Hf2N2S (Immm), N on S's site by DD-RSH-CAM -> transition level above valence band (0/-1) 0.98 eV, transition level below conduction band (0/-1) 2.55 eV
Zn2TeSe (R3m), Se vacancy by DD-RSH-CAM -> transition level above valence band (+2/0) 0.84 eV, transition level below conduction band (+2/0) 1.16 eV